DFT results

| Compound | Space group | Theory | Remark | Energy of formation [eV per atom] | measured |
|---|---|---|---|---|---|
| FeRu5Si4 | P4/mmm | HSE06 hybrid DFT | not the ground state | -0.7 | - |
| YSc2Au3 | P4/mmm, no. 123 | r2SCAN meta-GGA | - | -0.9 | - |
| Li2RuO3 | Immm, no. 71 | LAK | doubtful: it includes the strain energy of another functional's geometry | -1.8 | - |
| ZnAl2Se4 | R3m, no. 160 | vdW-DF3-opt2 | doubtful: it includes the strain energy of another functional's geometry | -0.7 | - |
| ordered Sr0.5Ca0.5O2 | C2, no. 5 | DFT (PBEsol) | - | -2.0 | - |
| Mn3FePt4 | P4/mmm, no. 123 | OFR2 | not the ground state; doubtful: it includes the strain energy of another functional's geometry | -0.3 | - |
| SiCoGe | Pnma, no. 62 | PET-OMat-S (machine-learned potential) | - | -0.1 | - |
| HgPb2SnTe4 | P2/m, no. 10 | optB88-vdW | doubtful: it includes the strain energy of another functional's geometry | -0.3 | - |
| V6RhGa | Pm-3 | DFT (PBEsol) | - | -0.3 | - |
| MgZr2Mo | P4/mmm, no. 123 | DFT (PBEsol) | - | 0.0 | - |
| HfSnO4 | P4/nmm, no. 129 | LAK | doubtful: it includes the strain energy of another functional's geometry | -2.8 | - |
| ordered In0.2Ga0.8P0.8Sb0.2 | Cm, no. 8 | SevenNet-l3i5 (machine-learned potential) | - | -0.3 | - |
| L12 Cu3Ag | - | optB86b-vdW | - | 0.1 | - |
| Mg5Lu | P4/mmm, no. 123 | PET-MAD-S 1.6 (machine-learned potential) | - | 0.0 | - |
| Ta6CAs5 | Amm2, no. 38 | DFT (PBEsol) | - | 0.0 | - |
| NaHg | R-3m | DFT (PBEsol) | doubtful: it relaxed to a cell whose proportions differ from the given one's by over 8% | -0.2 | NaHg (Cmcm): formation enthalpy -43 kJ/mol, or -0.223 eV/atom (298 K) |
| ScSiO | R-3m, no. 166 | HSE06 hybrid DFT | - | -2.2 | - |
| AgGa | Pm-3m, no. 221 | DFT (PBEsol) | - | 0.0 | - |
| V3Ir2 | P4/mmm, no. 123 | PET-OMat-S (machine-learned potential) | - | -0.4 | - |
| Ti2Ag3 | Cmcm, no. 63 | r2SCAN meta-GGA | - | 0.0 | - |
| Mo3Se4Te2 | P-6m2, no. 187 | rSCAN | doubtful: it includes the strain energy of another functional's geometry | -0.6 | - |
| Rb2Li2HfTe4 | C2/m, no. 12 | DFT (PBEsol) | - | -1.0 | - |
| Ba2BiO3F | P4/nmm, no. 129 | r2SCAN meta-GGA | - | -2.6 | - |
| SiPtGe | Pnma, no. 62 | LAK | doubtful: it includes the strain energy of another functional's geometry | -0.2 | - |
| LaSeBr | Pnma, no. 62 | r2SCAN meta-GGA | - | -2.3 | - |
| KHgF3 | Pm-3m, no. 221 | HSE06 hybrid DFT | - | -2.0 | - |
| SrCuBi | P-6m2 | HSE06 hybrid DFT | - | -0.6 | - |
| La2Ag3Al | Fmmm, no. 69 | r2SCAN meta-GGA | - | -0.3 | - |
| CuAgSi4As6 | Cm, no. 8 | r2SCAN meta-GGA | doubtful: it includes the strain energy of another functional's geometry | -0.1 | - |
| Co2Sn3Pb | Fmm2, no. 42 | DFT (PBEsol) | - | 0.0 | - |
| SrPbCo4C4 | I422, no. 97 | r2SCAN+rVV10 | - | 0.5 | - |
| V3Hf3GeSi2 | P-62m | LAK | doubtful: it includes the strain energy of another functional's geometry | -0.2 | - |